{"compound": "Hf3PdCu2Zn3", "space_group": "P-62m", "method": "MS-PBEl", "density of states within about 0.4 eV of the Fermi level [states/eV per atom]": 0.651}
{"compound": "ScHfZnIn", "space_group": "P4mm", "system": "silver-for-zinc substitution, substituted fraction x = 1/8", "method": "optPBE-vdW", "density of states within about 0.4 eV of the Fermi level [states/eV per atom]": 0.817}
{"compound": "TiW7", "space_group": "P4/mmm", "system": "Hf substituting for Ti, 1 in 4", "method": "DFT-PBEsol", "density of states within about 0.4 eV of the Fermi level [states/eV per atom]": 0.424}
{"compound": "Sb3Se4", "space_group": "R-3m", "system": "phosphorus-for-selenium substitution (3-fold site), substituted fraction x = 1/16", "method": "HSE03", "density of states within about 0.4 eV of the Fermi level [states/eV per atom]": 0.327}
{"compound": "Au5AgZn4", "space_group": "P4/mmm", "method": "vdW-DF2", "density of states within about 0.4 eV of the Fermi level [states/eV per atom]": 0.251}
{"compound": "Co2CuAg4Al", "space_group": "P4mm", "method": "DFT-PBEsol", "density of states within about 0.4 eV of the Fermi level [states/eV per atom]": 0.775, "largest spin moment on one atom [μB]": 1.721}
{"compound": "Y6CoBi2", "space_group": "P-62m", "method": "DFT-PBEsol", "density of states within about 0.4 eV of the Fermi level [states/eV per atom]": 1.172}
{"compound": "VOF", "space_group": "P4_12_12", "method": "WC", "density of states within about 0.4 eV of the Fermi level [states/eV per atom]": 0.684, "spin polarisation near the Fermi level [%]": 100, "largest spin moment on one atom [μB]": 1.867}
{"compound": "Ti3VC2P2", "space_group": "P3m1", "system": "tungsten-for-vanadium substitution, substituted fraction x = 1/4", "method": "DFT-PBEsol", "density of states within about 0.4 eV of the Fermi level [states/eV per atom]": 0.413}
{"compound": "Y6GaBi2", "space_group": "P-62m", "method": "r2SCAN+D3(BJ)-ATM", "density of states within about 0.4 eV of the Fermi level [states/eV per atom]": 1.240}
{"compound": "LaZnAl", "space_group": "C2/m", "method": "DFT-r2SCAN", "density of states within about 0.4 eV of the Fermi level [states/eV per atom]": 0.489}
{"compound": "YSc5S6", "space_group": "C2/m", "method": "r2SCAN+rVV10", "density of states within about 0.4 eV of the Fermi level [states/eV per atom]": 0.512}
{"compound": "PtMn", "space_group": "P4/mmm", "system": "nickel-for-manganese substitution, substituted fraction x = 1/16", "method": "DFT-r2SCAN", "density of states within about 0.4 eV of the Fermi level [states/eV per atom]": 0.383, "spin polarisation near the Fermi level [%]": 8.33, "net spin moment of the cell [μB]": 3.338, "largest spin moment on one atom [μB]": 4.105}
{"compound": "BaIr2BP", "space_group": "I4mm", "system": "aluminum-for-boron substitution, substituted fraction x = 1/5", "method": "DFT-HSE06", "density of states within about 0.4 eV of the Fermi level [states/eV per atom]": 0.203}
{"compound": "Ti4O5", "space_group": "I4/m", "system": "tungsten-for-titanium substitution, substituted fraction x = 1/16", "method": "r2SCAN+SOC", "density of states within about 0.4 eV of the Fermi level [states/eV per atom]": 0.429}
{"compound": "Zn3Al2Si3N8", "space_group": "Pm", "method": "DFT-HSE06", "density of states within about 0.4 eV of the Fermi level [states/eV per atom]": 0.060}
{"compound": "PdNiCuSn", "space_group": "Pmmm", "method": "DFT-r2SCAN", "density of states within about 0.4 eV of the Fermi level [states/eV per atom]": 0.423}
{"compound": "Sr2Pt3Zn4In", "space_group": "C222", "method": "DFT (LDA)", "density of states within about 0.4 eV of the Fermi level [states/eV per atom]": 0.392}
{"compound": "rock-salt TiC", "experiment": "shear modulus 188 GPa (isotropic average), Young's modulus 470 GPa (fcc), C11 500 GPa (cubic, single crystal, 298 K), C12 113 GPa (NaCl structure), C44 175 GPa (NaCl structure)", "method": "DFT-PBEsol", "density of states within about 0.4 eV of the Fermi level [states/eV per atom]": 0.160, "shear modulus (Hill average) [GPa]": 190.3, "Young's modulus (Hill average) [GPa]": 461.3, "elastic constant C11 [GPa]": 551.9, "elastic constant C12 [GPa]": 124.1, "elastic constant C44 [GPa]": 176.1}
{"compound": "Zr4GaGe7", "space_group": "C2", "system": "yttrium-for-zirconium substitution (next to 10 Ge), substituted fraction x = 1/16", "method": "DFT-PBEsol", "density of states within about 0.4 eV of the Fermi level [states/eV per atom]": 0.248}
{"compound": "Ti3AlC2", "space_group": "P6_3/mmc", "system": "boron-for-carbon substitution, substituted fraction x = 1/16", "method": "DFT-HSE06", "density of states within about 0.4 eV of the Fermi level [states/eV per atom]": 0.237}
{"compound": "Ca2LaAl9", "space_group": "R-3m", "system": "strontium-for-calcium substitution, substituted fraction x = 1/8", "method": "DFT-PBEsol", "density of states within about 0.4 eV of the Fermi level [states/eV per atom]": 0.447}
{"compound": "W3Rh5", "space_group": "Amm2", "system": "neutral rhodium vacancy (site 3 of 3), 32-atom supercell", "method": "DFT-HSE06", "density of states within about 0.4 eV of the Fermi level [states/eV per atom]": 0.606}
{"compound": "TiPtSi2", "space_group": "Pmn2_1", "system": "germanium-for-silicon substitution (next to 4 Pt, 3 Si and 3 Ti), substituted fraction x = 1/16", "method": "HSE12s", "density of states within about 0.4 eV of the Fermi level [states/eV per atom]": 0.343}